First-principles data

bare, unpassivated (110) NiAl, surface Ni atom (bonded to 6 Al and 4 Ni, and to C of the adsorbate; level with the adsorbate-free surface's top heavy atom) beside intact adsorbed MgCp2, surface coverage 1.08 nm⁻² by RPBE ΔSCF on r2SCAN+rVV10 geometries (remark: its lab check passed, but had no case like this; partly dissociated, with a bond stretched by over 18%) → BE(Ni 2p3/2) relative to the Fermi edge with single-line experimental calibration 852.73 eV, ΔBE(Ni 2p3/2) vs. the substrate peak -0.14 eV
clean NiSi(010) slab (Miller indices referred to the Pnma cell with b shortest), surface Ni atom (bonded to H and 4 Si, and to Si of the adsorbate; 0.2 Å above the adsorbate-free surface's top heavy atom) beside intact adsorbed SiH3, surface coverage 0.89 nm⁻² by r2SCAN ΔSCF on r2SCAN+rVV10 geometries (remark: its lab check passed, but had no case like this; the thin slab distorts; the surface is metastable, as it has a lower form; its calibration, in a metal, may not carry over; at best metastable, as a reacted form is lower) → BE(Ni 2p3/2) relative to the Fermi edge with single-line experimental calibration 853.21 eV